compound & case & method & result \\
\hline
O occupying an interstitial site under the N-terminated (10-11) surface of epsilon-TaN & most favorable subsurface site in the 2.15–4.3 Å depth range for the most weakly adsorbed atom at a coverage of 4.8 O atoms per nm² (4 per supercell), the rest left on the surface & rev-vdW-DF2 & height of O above the clean surface's top atoms -3.88 Å; distance from O to the nearest Ta 2.04 Å; distance from O to the nearest N 2.38 Å; distance from O to the nearest other O of the layer 4.53 Å; Bader charge of O -1.18 e \\
transition state for diffusion of O into the Mo/Si-terminated tetragonal MoSi2(110) surface & Γ_O = 5.6 nm⁻² (3 atoms per cell), only the most weakly bound adatom displaced, between the most stable site 0–2.15 Å deep and the most stable site 2.15–4.3 Å deep & rev-vdW-DF2 & height of O above the clean surface's top atoms -2.97 Å; distance from O to the nearest Si 1.84 Å; distance from O to the nearest Mo 2.04 Å; distance from O to the nearest other O of the layer 4.54 Å; Bader charge of O -1.65 e \\